First-principles data

formula & symmetry & case & theory & energy in RPBE above the mixture of its competing phases [meV per atom] \\
\hline
Zr$_{2}$AlN MAX phase & - & compare: mixture & RPBE against the same mixture & 22 \\
Ba$_{3}$Er$_{2}$O$_{6}$ & R$\bar{3}$c, #167 & compare: mixture & RPBE against the same mixture & 12 \\